Computed values

Formula & Case & Theory & Smallest interatomic distance between non-bonded adsorbate N and surface Hf atoms [angstrom] \\
\hline
HNMe2 adsorbed on chlorinated monoclinic HfO2(-111), with 2.3 terminal Cl and 6.9 bridging Cl per nm² & coverage 0.76 per nm², intact & r²SCAN+rVV10 & 3.56 \\